{"compound": "clean (100)-oriented TiN surface", "system": "reaction C2H5S* → C2H4 + SH* at a full inhibitor layer of diethyl disulfide (bound by Et2S2 → 2 C2H5S*; 2.8 per nm²), 1.78 nm² of surface per supercell", "method": "optB88-vdW//r2SCAN+rVV10", "remark": "r2SCAN+rVV10 missed its lab check on layers' densities and losses", "reaction energy to the adsorbed products [eV]": 0.96, "ΔE_r (gaseous product desorbed) [eV]": 1.39, "reaction energy for desorption of the gaseous product [eV]": 0.43}
{"compound": "clean Cu(111)", "system": "reaction [C6H6N]* + SiH3(NSi2H6) → NSi2H6* + [C6H6N]SiH3 at a full inhibitor layer of aniline (bound by aniline → C6H6N* + ½ H2; 5.4 per nm²), less one molecule per cell,, 1.48 nm² of surface per supercell", "method": "r2SCAN+rVV10", "remark": "not checked against measurements; a higher saddle may lie on the way; the top may be a constrained point on the way into the layer", "transition-state level, with the zero of energy at the separated reactants [eV]": 1.29}
{"compound": "pristine amorphous HfO2", "system": "reaction Mo(CO)6 → MoC6O6* (in which its C bonds to the surface's O), supercell area 1.19 nm², p_gas = 10 Pa", "method": "transition-state theory on optB88-vdW//r2SCAN+rVV10", "remark": "r2SCAN+rVV10 missed its lab check on sticking probabilities; one patch of a glass that a learned potential made", "log10 k_fwd (k_fwd in s⁻¹, adsorbed reactant) at 250 °C": 8.0}
{"compound": "w-CoO(0001) with a bridging OH density of 5.7 × 10¹⁴ cm⁻² (Co native oxide model)", "system": "inhibitor layer of trimethoxy(propyl)silane (bound by Si(nPr)(OMe)3 + H* → SiC5H13O2* + CH4O), surface cell area 1.40 nm², 0.7 molecules nm⁻²", "method": "r2SCAN+rVV10", "vdW surface coverage fraction": 0.35, "widest opening diameter [Å]": 7.2, "mean z_top of the molecules above the surface [Å]": 3.5}
{"compound": "a-Si3N4 with 4.3 NH2/nm² and 4.3 NH/nm²", "system": "reaction C8H18O3P* + H2 → OctPO3H2 + H* at a full inhibitor layer of octylphosphonic acid (bound by OctPO3H2 + NH2* → PC8H18O3* + NH3; 4.3 per nm²), 1.16 nm² of surface per supercell", "method": "HSE06-D3(BJ)//r2SCAN+rVV10", "remark": "r2SCAN+rVV10 missed its lab check on layers' densities and losses; its edge-sharing tetrahedra may be unusually reactive; one patch of a glass that a learned potential made; the slab has a lower form", "transition-state level, with the zero of energy at the separated reactants [eV]": 2.62, "largest barrier from a minimum on the path itself [eV]": 2.35, "energy of the adsorbed products relative to the separated reactants [eV]": 1.01, "reaction energy from the separated reactants to the separated products [eV]": 3.20, "reaction energy for desorption of the gaseous product [eV]": 2.19}
{"compound": "(2×1)-reconstructed Si(100) with each dimer capped by one OH and one H (OH groups all on the same side of the row)", "system": "tricarbonyl(trimethylenemethane)ruthenium adsorbed on a full inhibitor layer of (dimethylamino)trimethylsilane (bound by SiMe3(NMe2) + H* → SiC3H9* + C2H7N; 3.4 per nm²), less one molecule per cell,, 1.18 nm² of surface per supercell", "method": "transition-state theory on r2SCAN+rVV10", "remark": "not checked against measurements; with estimated vibrations", "activation energy of non-dissociative desorption at 250 °C (Arrhenius) [eV]": 0.64, "lg(A/s⁻¹) for desorption of the undissociated molecule, T = 250 °C": 17.6, "150 °C rate constant for desorption as the intact molecule, as log10(k/s⁻¹)": 9.9, "250 °C rate constant for desorption as the intact molecule, as log10(k/s⁻¹)": 11.4, "350 °C rate constant for desorption as the intact molecule, as log10(k/s⁻¹)": 12.4}
{"compound": "a-SiO2 (4.1 OH/nm²)", "system": "tetrakis(dimethylamido)hafnium adsorbed on a full inhibitor layer of octylphosphonic acid (bound by OctPO3H2 + OH* → PC8H18O3* + H2O; 4.1 per nm²), 1.45 nm² of surface per supercell", "method": "transition-state theory on optB88-vdW//r2SCAN+rVV10", "remark": "not checked against measurements; one patch of a glass that a learned potential made; the slab has a lower form; with estimated vibrations", "activation energy of non-dissociative desorption at 250 °C (Arrhenius) [eV]": 0.98, "150 °C rate constant for desorption as the intact molecule, as log10(k/s⁻¹)": 7.4, "250 °C rate constant for desorption as the intact molecule, as log10(k/s⁻¹)": 9.6, "350 °C rate constant for desorption as the intact molecule, as log10(k/s⁻¹)": 11.1}
{"compound": "clean Ru(0001)", "system": "reaction [C3H3N2]* + Ru(tmm)(CO)3 → [C3H3N2]Ru(tmm)(CO)2* + CO (Ru(tmm)(CO)3 = tricarbonyl(trimethylenemethane)ruthenium) at a full inhibitor layer of imidazole (bound by imidazole → C3H3N2* + ½ H2; 4.4 per nm²), 1.57 nm² of surface per supercell", "method": "r2SCAN+rVV10", "remark": "not checked against measurements; a spectator ligand has slipped on or left its metal; an unconfirmed saddle; the top may be a constrained point on the way into the layer", "transition-state level, with the zero of energy at the separated reactants [eV]": 0.89, "activation barrier from the adsorbed state [eV]": 1.53}
{"compound": "clean W(110)", "system": "reaction C6H5S* + H2 → PhSH + H* at a full inhibitor layer of benzenethiol (bound by PhSH → C6H5S* + ½ H2; 2.0 per nm²), supercell area 1.48 nm², p_gas = 10 Pa", "method": "transition-state theory on rev-vdW-DF2//r2SCAN+rVV10", "remark": "r2SCAN+rVV10 missed its lab check on layers' densities and losses", "Arrhenius-form activation energy for release of the gaseous product from the surface at 250 °C [eV]": 2.48, "log10 of the first-order rate constant for desorption of the gaseous product in s⁻¹ at 250 °C": -5.1}
{"compound": "O-MoOF3*-bearing hydroxylated monoclinic ZrO2(-111) (4.5 bridging OH per nm²), from O-H* + MoOF4 → O-MoOF3* + HF", "system": "reaction MoOF3* + H2 → MoHOF2* + HF, 1.33 nm² of surface per supercell", "method": "r2SCAN+rVV10", "remark": "the saddle may be that of another motion", "Bader net atomic charge of the reacting Zr at the saddle point [e]": 2.65, "Bader net atomic charge of the reacting Mo at the saddle point [e]": 2.71, "Bader net atomic charge of the reacting F at the saddle point [e]": -0.75}
{"compound": "bare Mo(110)", "system": "reaction InCp → C5H4In* + H* (by C-H scission; InCp = (cyclopentadienyl)indium) at a full inhibitor layer of butanethiol (bound by BuSH → C4H9S* + ½ H2; 5.9 per nm²), less one molecule per cell,, 1.54 nm² cell", "method": "rev-vdW-DF2//r2SCAN+rVV10", "remark": "not checked against measurements", "energy of the adsorbed products relative to the separated reactants [eV]": -0.90}
{"compound": "amorphous Si2N2O surface terminated with 1.7 NH2, 3.4 OH and 3.4 NH groups per nm²", "system": "reaction O-H* + RuCp2 → O-Ru(C5H5)* + CpH (RuCp2 = bis(cyclopentadienyl)ruthenium), supercell area 1.18 nm², p_gas = 10 Pa", "method": "transition-state theory on ωB97M-V//r2SCAN+rVV10", "remark": "not checked against measurements; its edge-sharing tetrahedra may be unusually reactive; one patch of a glass that a learned potential made; the slab has a lower form", "Arrhenius-form activation energy for release of the gaseous product from the surface at 250 °C [eV]": 1.39, "log10 of the first-order rate constant for desorption of the gaseous product in s⁻¹ at 250 °C": 5.5}
{"compound": "a-Al2O3 (7.2 OH/nm²)", "system": "reaction O-H* + MoO2(acac)2 → O-MoO2(acac)* + Hacac (MoO2(acac)2 = bis(acetylacetonato)dioxomolybdenum) at a full inhibitor layer of (dimethylamino)trimethylsilane (bound by SiMe3(NMe2) + H* → SiC3H9* + C2H7N; 2.7 per nm²), less one molecule per cell,, supercell area 1.11 nm², p_gas = 10 Pa", "method": "transition-state theory on HSE06-D3(BJ)//r2SCAN+rVV10", "remark": "not checked against measurements; crowded by its periodic images; one patch of a glass that a learned potential made; the slab has a lower form; with estimated vibrations", "log10(r_net / s⁻¹) per site at 150 °C, competing reactions neglected": 1.0, "log10(r_net / s⁻¹) per site at 250 °C, competing reactions neglected": 2.0, "log10(r_net / s⁻¹) per site at 350 °C, competing reactions neglected": 1.1}
{"compound": "hydroxyl-covered hexagonal La2O3(0001) (OH coverage 10.0 nm⁻²)", "system": "reaction [C6H5N]H* + Hf(NMe2)4 → [C6H5N]Hf(NMe2)3* + HNMe2 (Hf(NMe2)4 = tetrakis(dimethylamido)hafnium) at a full inhibitor layer of aniline (bound by aniline + OH* → C6H6N* + H2O; 3.3 per nm²), less one molecule per cell,, supercell area 1.20 nm², p_gas = 10 Pa", "method": "transition-state theory on rev-vdW-DF2//r2SCAN+rVV10", "remark": "not checked against measurements; the slab has a lower form; the surface has many forms, and lower ones may exist; with estimated vibrations", "Arrhenius activation energy for reaction from the adsorbed state (250 °C) [eV]": 1.15, "log10 k_fwd (k_fwd in s⁻¹, adsorbed reactant) at 250 °C": -0.5, "decadic logarithm of the reaction probability per incident molecule at 250 °C": -13.4}